Computed values

Compound, Symmetry, Method, Bulk modulus [GPa]
Sc₃Ir₂Cu, "P4/mmm, #123", HSE06, 133